| Compound | Space group | Case | Theory | Mean atomic volume [Å³/atom] |
|---|---|---|---|---|
| Ba2 Bi1 O6 Ta1 | No. 87 | +2.4% [001] uniaxial strain | DFT (r2SCAN) | 16 |
| spinel ZnGa2O4 | Fd-3m | - | MACE-MPA-0 (machine-learned potential) | 11 |
| Cd1 O2 Sn1 | No. 129 | at 0.5 GPa | r2SCAN+D3(BJ) | 16 |
| Ge1 Sn2 | No. 119 | - | DFT (PBEsol) | 31 |